First-principles data

| formula | symmetry | case | functional | remark | result | lab value |
|---|---|---|---|---|---|---|
| zirconium monotelluride | - | neutral vacancy on the tellurium sublattice (VTe) in a sheet, calculated in a cell of 36 atoms | HSE06 | doubtful | calculated largest spacing between adjacent energy levels near the Fermi level 0.202 eV; calculated E_LUMO − E_HOMO 0.202 eV; net spin magnetization integrated over the cell 2 μ_B | - |
| cubic calcium metasilicate perovskite | - | - | SCAN | - | calculated largest spacing between adjacent energy levels near the Fermi level 4.812 eV; calculated E_LUMO − E_HOMO 4.812 eV | - |
| MgVO3 | Cmcm | - | B3PW91 | - | calculated largest spacing between adjacent energy levels near the Fermi level 4.082 eV; calculated E_LUMO − E_HOMO 4.082 eV; largest local spin magnetic moment μ_spin 1.012 μ_B | - |
| Rb2PdP2 | Cmcm, No. 63 | - | r2SCAN | - | calculated largest spacing between adjacent energy levels near the Fermi level 1.251 eV; calculated E_LUMO − E_HOMO 1.251 eV | - |
| SrCO3 | Ama2 | Ge substituting for C, 1 in 6 | mBJ | - | calculated largest spacing between adjacent energy levels near the Fermi level 6.436 eV; calculated E_LUMO − E_HOMO 6.436 eV | - |
| CaAl2O4 | P21/m | Zn substituting for Ca, 1 in 4 | HSE06 | - | calculated largest spacing between adjacent energy levels near the Fermi level 5.660 eV; calculated E_LUMO − E_HOMO 5.660 eV | - |
| MnWO4 | Cmcm | neutral O vacancy (3-fold site), 36-atom cell | optPBE-vdW | not the ground state | calculated largest spacing between adjacent energy levels near the Fermi level 1.048 eV; calculated E_LUMO − E_HOMO 1.048 eV | - |
| CaZnTeO5 | C2/c | Ga substituting for Zn, 1 in 4 | HSE06 | - | calculated largest spacing between adjacent energy levels near the Fermi level 3.136 eV; calculated E_LUMO − E_HOMO 0.000 eV | - |
| InGa5AlSb7 | Cm, No. 8 | closely spaced dopants | r2SCAN+D3(BJ) | - | calculated largest spacing between adjacent energy levels near the Fermi level 0.543 eV; calculated E_LUMO − E_HOMO 0.543 eV | - |
| BaMgTe2O7 | Ama2, No. 40 | selenium at the oxygen position (SeO) (site 1 of 5), 1 in every 28 substituted | GW (G0W0@r2SCAN) | - | calculated largest spacing between adjacent energy levels near the Fermi level 4.017 eV; calculated E_LUMO − E_HOMO 4.017 eV | - |
| MgPt3O6 | Cmmm, No. 65 | - | RS-DDH | - | calculated largest spacing between adjacent energy levels near the Fermi level 1.066 eV; calculated E_LUMO − E_HOMO 1.066 eV | - |
| Mg3V2O8 | Cmce | - | SCAN0 | - | calculated largest spacing between adjacent energy levels near the Fermi level 6.145 eV; calculated E_LUMO − E_HOMO 6.145 eV | optical gap = 3.85 eV (fundamental absorption boundary, optical absorption) |